Computed values

r2SCAN+rVV10 run on amorphous SiO2 with 4.1×10¹⁴ OH/cm², reaction [C7H5O2]* + Ru(tmm)(CO)3 → [C7H5O2]Ru(tmm)(CO)2* + CO (Ru(tmm)(CO)3 = tricarbonyl(trimethylenemethane)ruthenium) at a full inhibitor layer of benzoic acid (bound by PhCOOH + OH* → C7H5O2* + H2O; 3.4 per nm²), 1.45 nm² supercell (remark: one patch of a glass that a learned potential made; the slab has a lower form) finished: interatomic distance between the reacting ruthenium and oxygen atoms at the transition state = 2.69 Å, interatomic distance between the reacting ruthenium and carbon atoms at the transition state = 2.90 Å
r2SCAN+rVV10 run on Ru(0001) (clean surface), reaction Ru(acac)3 → Ru(acac)2* + acac* (Ru(acac)3 = tris(acetylacetonato)ruthenium) at a full inhibitor layer of (dimethylamino)trimethylsilane (bound by SiMe3(NMe2) → SiC5H14N* + ½ H2; 1.9 per nm²), less one molecule per cell,, 1.57 nm² supercell finished: shortest reacting Ru–O distance at the TS (of 3) = 2.15 Å, longest of 3 reacting Ru–O distances in the TS geometry = 2.39 Å, distance between the two reacting ruthenium atoms at the transition state = 2.62 Å
r2SCAN+rVV10 run on bare TiN(100) surface, reaction [CH3O3S]* + Ru(tmm)(CO)3 → [CH3O3S]Ru(tmm)(CO)2* + CO (Ru(tmm)(CO)3 = tricarbonyl(trimethylenemethane)ruthenium) at a full inhibitor layer of methanesulfonic acid (bound by MeSO3H → CH3SO3* + ½ H2; 5.6 per nm²), 1.78 nm² supercell finished: interatomic distance between the reacting ruthenium and oxygen atoms at the transition state = 3.14 Å, interatomic distance between the reacting ruthenium and carbon atoms at the transition state = 3.06 Å